Calculated properties

dysprosium magnesium rhenium oxide Dy₂MgReO₆ [P2₁/c], temperature: 300 by Boltzmann equation in PET-OMat, on a structure that the potential relaxed and DFT didn't (remark: without scattering by spins) => MLIP-based BTE lattice thermal conductivity along c at 300 K 2.78 W/(m K)